First-principles data

According to r2SCAN meta-GGA, TlGaSb₂ (P4̄m2, tetragonal) has a minimum optical phonon frequency ω_min at the Γ point (imaginary modes negative) of 10.94 cm⁻¹.
At the SevenNet-0 (machine-learned potential) level, NbCo₂Al (P4/mmm, tetragonal) shows a minimum optical phonon frequency ω_min at the Γ point (imaginary modes negative) of 84.69 cm⁻¹.